According to r2SCAN+rVV10, wurtzite GaN with Be on 4.17% of the cation sites and Si on 4.17% of the cation sites (stress-free, one quasi-random Ga44Be2Si2N48 cell) (remark: not checked against measurements) has an electromechanical coupling factor kt² of 1.4 %.